* ordered Al0.5In0.5P0.75As0.25 (No. 38): PBE+D3 (remark: doubtful: it includes the strain energy of another functional's geometry) E_mix (ref. In4P3As and Al4P3As, both Amm2) 12.39 meV atom⁻¹